Computed values

Mo0.5W0.5S2 on WTe2 by HSE06 with r2SCAN's spin-orbit shift → calculated Eg(WTe₂) 1.139 eV, calculated Eg(Mo₀.₅W₀.₅S₂) 2.051 eV
vertical ZrS₃/Cu₂WS₄ heterostructure of monolayers by HSE06 with r2SCAN's spin-orbit shift → calculated Eg(Cu₂WS₄) 2.485 eV, calculated Eg(ZrS₃) 2.013 eV
MgAl2Se4 on WS2 by HSE06 with r2SCAN's spin-orbit shift → calculated Eg(WS₂) 2.044 eV, calculated Eg(MgAl₂Se₄) 2.101 eV
vertical GaS/SnSb₂Te₄ heterostructure of monolayers by HSE06 with r2SCAN's spin-orbit shift → calculated Eg(SnSb₂Te₄) 0.585 eV, calculated Eg(GaS) 3.297 eV
WTe2 on ZrS2 by HSE06 with r2SCAN's spin-orbit shift (remark: unreliable, as it has next to no gap) → calculated Eg(ZrS₂) 1.981 eV, calculated Eg(WTe₂) 1.139 eV
InSe on ZrNI by HSE06 with r2SCAN's spin-orbit shift → calculated Eg(ZrNI) 1.168 eV, calculated Eg(InSe) 2.388 eV
vertical MoTe₂/InSe heterostructure of monolayers by HSE06 with r2SCAN's spin-orbit shift → calculated Eg(InSe) 2.388 eV, calculated Eg(MoTe₂) 1.367 eV
vertical PtS₂/WSe₂ heterostructure of monolayers by HSE06 with r2SCAN's spin-orbit shift → calculated Eg(WSe₂) 1.720 eV, calculated Eg(PtS₂) 2.621 eV
vertical PtTeS/MoSe₂ heterostructure of monolayers by HSE06 with r2SCAN's spin-orbit shift → calculated Eg(MoSe₂) 1.795 eV, calculated Eg(PtTeS) 1.230 eV
vertical PtSeS/WSi₂N₄ heterostructure of monolayers by HSE06 with r2SCAN's spin-orbit shift → calculated Eg(WSi₂N₄) 2.730 eV, calculated Eg(PtSeS) 2.111 eV
vertical SnSe/ZnPS₃ heterostructure of monolayers by HSE06 with r2SCAN's spin-orbit shift → calculated Eg(ZnPS₃) 3.430 eV, calculated Eg(SnSe) 1.510 eV
vertical CdI₂/PtSe₂ heterostructure of monolayers by HSE06 with r2SCAN's spin-orbit shift → calculated Eg(PtSe₂) 1.741 eV, calculated Eg(CdI₂) 3.116 eV